Computed values

Task: estimate the GGA-PBEsol result for TaMoCo6 (I4mm).
Answer: volume 11.3 Å³ per atom